formula  case  theory  remark  average interatomic distance in the bonds that stretch [Å]
α-cristobalite SiO2(101) with 4.9 Si-CH3 per nm²  band of the antisymmetric C-H stretch of CH3 bonded to Si (16 modes per cell), 1.6 nm² cell  PBEsol  -  1.102
otherwise H-covered Si(001)-2×1  band of the symmetric Si-H stretch of SiH3 bonded to Ge (one mode per cell) at the reacting site after the step SiH4(g) → SiH3* + H* (at the two atoms of one dimer (bare Si and bare Ge)), 2.4 nm² cell  PBEsol  the product may have lower forms  1.499
β-Si3N4(0001) (NH2: 6.0 nm⁻², NH: 6.0 nm⁻²)  band of the symmetric N-H stretch of hydrogen-bonded NH2 bonded to Hf and Si (one mode per cell) at the reacting site after the step N-H* + Hf(OMe)4 → N-Hf(OMe)3* + MeOH, 1.5 nm² cell  rev-vdW-DF2  the product may have lower forms  1.029